DFT results

crystal & case & theory & remark & binding energy (positive if bound) relative to 2 separate atoms of interstitial H 3.8 Å into the amorphous HfO2 (Fermi level at the VBM of amorphous InGa3Zn2O8) [eV] & binding energy (positive if bound) relative to 2 separate atoms of interstitial H 3.8 Å into the amorphous HfO2 (Fermi level at mid-gap of amorphous InGa3Zn2O8) [eV] & binding energy (positive if bound) relative to 2 separate atoms of interstitial H 3.8 Å into the amorphous HfO2 (Fermi level at the CBM of amorphous InGa3Zn2O8) [eV] \\
\hline
O-deficient site (V_O) with 2 H added, close to the a-HfO2/a-InGa3Zn2O8 interface & depth in a-HfO2 = 2.0 Å, relative to interface 1 & DFT-HSE06 & one site in one model; includes a wider rearrangement of the stack; a lower structure may be missing; the passivant doesn't stay bonded at the defect; not checked against measurements & -0.47 & -0.47 & -0.47 \\